Crystal	Space group	System	Method	Computed minimum direct band gap [eV]
tetragonal TlAlSe2	I4/mcm	+0.75% biaxial strain in the (100) plane	GGA-PBE	0.479
ordered WS0.5Se1.5	-	two-dimensional crystal, +1.6% uniaxial strain in its plane, at right angles to a shortest lattice vector, other dimensions held	r²SCAN	1.593